Computed values

compound & symmetry & case & theory & result \\
\hline
Ni2BiBr & P-4m2, No. 115 & - & DFT (PBEsol) & DOS near EF (about ±0.2 eV) 0.560 states/eV per atom; mean Fermi velocity ⟨vF⟩ 1.609 10⁵ m/s \\
Pt4Zn3Ge3 & P2/m, No. 10 & - & SCAN & DOS near EF (about ±0.2 eV) 0.259 states/eV per atom \\
NbWS4 & P-6m2, No. 187 & -1% uniaxial strain along [11-20] & GFN1-xTB (tight binding) & DOS near EF (about ±0.2 eV) 0.730 states/eV per atom; strain energy 0.670 meV/atom; uniaxial normal stress (compression negative) -1.475 GPa \\
TaSi & Fm-3m, No. 225 & - & DFT (r2SCAN) & DOS near EF (about ±0.2 eV) 0.534 states/eV per atom; mean Fermi velocity ⟨vF⟩ 6.978 10⁵ m/s \\
Hf2WMo2C5 & R-3m & -1% biaxial strain in the (0001) plane & DFT (PBEsol) & DOS near EF (about ±0.2 eV) 0.457 states/eV per atom; strain energy 4.111 meV/atom; average in-plane normal stress (+ tensile, − compressive) -5.555 GPa \\
VSnS3Se & P3m1 & - & PBE+rVV10L & DOS near EF (about ±0.2 eV) 0.263 states/eV per atom; spin polarisation in the vicinity of the Fermi level 86.96 %; maximum spin magnetic moment on a single atom 1.142 μB \\
CoAl & Pmm2 & started as Pmm2 & DFT (PBE) & DOS near EF (about ±0.2 eV) 0.741 states/eV per atom; spin polarisation in the vicinity of the Fermi level -40.49 %; maximum spin magnetic moment on a single atom 1.261 μB \\
SrCu2N2 & P2/m, No. 10 & +1.5% biaxial strain in the (010) plane, other dimensions held & DFT (PBE) & DOS near EF (about ±0.2 eV) 0.713 states/eV per atom; strain energy 3.395 meV/atom; average in-plane normal stress (+ tensile, − compressive) 2.485 GPa \\